{"compound": "the aqueous conversion of [Ag(C2H8N2)(OH)] (distorted T-shaped, singlet, ligand bound by 2 amine N) to [Ag(C2H8N2)(OH)] (linear, singlet, ligand bound by 1 amine N)", "system": "ligand, in any protonation state: ethylenediamine", "method": "ωB97M-V/SMD//B3LYP-D4 with no outer waters", "remark": "not checked against measurements", "standard Gibbs free energy change at 25 °C [kJ/mol]": -2.5}
{"compound": "aqueous conversion of [TaO(C6H4NO2)(OH)3]⁻ (distorted octahedral, singlet, ligand bound by 1 carboxyl O and 1 ring N) to [Ta(C6H4NO2)(OH)5]⁻ (pentagonal bipyramidal, singlet, ligand bound by 1 carboxyl O and 1 ring N)", "system": "balanced by liquid water; ligand, in any protonation state: picolinate", "method": "PBE0-D3(BJ)/SMD//B3LYP-D4 with no outer waters", "remark": "not checked against measurements", "standard Gibbs free energy change at 25 °C [kJ/mol]": 30.4}
{"compound": "aqueous conversion of [TaO(C3H2O4)(OH)3]²⁻ (distorted octahedral, singlet, ligand bound by 2 carboxyl O) to [Ta(C3H2O4)(OH)5]²⁻ (octahedral, singlet, ligand bound by 1 carboxyl O)", "system": "balanced by liquid water; ligand, in any protonation state: malonate", "method": "PBE0-D3(BJ)/SMD//B3LYP-D4 with no outer waters", "remark": "not checked against measurements", "standard Gibbs free energy change at 25 °C [kJ/mol]": 28.0}
{"compound": "aqueous conversion of [Sn(C2H7NO)(OH)(H2O)]⁺ (distorted seesaw, singlet, ligand bound by 1 alcohol OH and 1 amine N, protonated at coordinated alcohol O) to [Sn(C2H6NO)(H2O)2]⁺ (seesaw, singlet, ligand bound by 1 alcohol O and 1 amine N)", "system": "balanced by liquid water; ligand, in any protonation state: ethanolamine", "method": "LC-ωPBE-D3(BJ)/SMD//B3LYP-D4 with no outer waters", "remark": "not checked against measurements", "standard Gibbs free energy change at 25 °C [kJ/mol]": 4.1}
{"compound": "aqueous conversion of [Zn(C5H7O2)2(H2O)2] (octahedral, singlet, ligand bound by 4 carbonyl O) to [Zn(C5H7O2)2] (tetrahedral, singlet, ligand bound by 4 carbonyl O)", "system": "balanced by liquid water; ligand, in any protonation state: acetylacetonate", "method": "LC-ωPBE-D3(BJ)/SMD//B3LYP-D4 with no outer waters", "remark": "not checked against measurements", "standard Gibbs free energy change at 25 °C [kJ/mol]": -13.8}